DFT results

crystal & space group & system & experimental value & functional & ΔEf [eV/atom] \\
\hline
LiCd2InS4 & C2/m & - & - & HSE06+D3 & -0.8 \\
AlTiTe3Cl & Pm & - & - & r²SCAN+D4 & -0.9 \\
Co2Pt3Ga & Cmmm & - & - & r²SCAN & -0.3 \\
MgHf7S12 & C2/m & no spin & - & r²SCAN & -1.7 \\
TaV2O6 & P42/mnm & - & - & r²SCAN & -2.8 \\
ThCoH2 & P63/mmc & - & - & r²SCAN & -0.2 \\
NaAgSnTe2 & Pnma & - & - & r²SCAN+rVV10 & -0.5 \\
V5S8 (pentavanadium octasulfide) & P2/m & - & - & r²SCAN & -1.2 \\
Cs2CuSbO4 & P21/m & - & - & r²SCAN & -1.4 \\
cubic tungsten carbide & - & - & WC (P-6m2): formation enthalpy = -37.7 kJ/mol, or -0.195 eV/atom (298 K) & r²SCAN & 0.3 \\
VMo2Si & P42/mmc & - & - & vdW-DF-cx & -0.4 \\
CuScS2 & P-3m1 & - & - & r²SCAN+rVV10 & -1.4 \\